Calculated properties

1. thermal ALD of iridium on Ir(111) with Ir(N,N'-dimethylacetamidinate)(CO)2 followed by HCHO, doses: 10 Pa for 2 s then 100 Pa for 10 s, with 5 s purges, Me-amd: N,N'-dimethylacetamidinate: a mean-field microkinetic model on optB88-vdW//rev-vdW-DF2 (worse than guessing on published processes) (remark: this model missed its lab check; the model has no sink for the precursor's carbon, so any that stays limits growth; unlimited, CVD-like growth from an endless supply of gas, with solid C favoured; not yet steady) net growth per cycle (GPC) of Ir at 200 °C 0.56 atoms/nm²
2. thermal atomic layer deposition of IrSi from iridium acetylacetonate, Ir(acac)3, and then SiH2Cl2 on the Si-terminated IrSi(011) surface (lattice parameters b < a < c), doses: 10 Pa for 2 s then 100 Pa for 10 s, with 5 s purges, acac: acetylacetonate: a mean-field microkinetic model on rev-vdW-DF2 (worse than guessing on published processes) (remark: this model missed its lab check; growth from the precursor alone may be false; the model has no sink for the precursor's carbon, so any that stays limits growth; some by-products' volatility is assumed; no growth of IrSi, with solid SiO2 favoured; that may be false, as this functional puts deposition too far uphill; not yet steady) net growth per cycle (GPC) of Ir at 200 °C 0.00 atoms/nm², net growth per cycle (GPC) of Si at 200 °C 0.0077 atoms/nm²